{"formula": "bare W(110)", "case": "MoF6 adsorbed on a full inhibitor layer of butylphosphonic acid (bound by BuPO3H2 → PC4H10O3* + ½ H2; 5.4 per nm²), less one molecule per cell,, 1.48 nm² cell", "xc": "optB88-vdW//r2SCAN+rVV10", "remark": "not checked against measurements; the reference layer relaxed to a lower form", "molecular adsorption energy (negative if bound) [eV]": -3.23}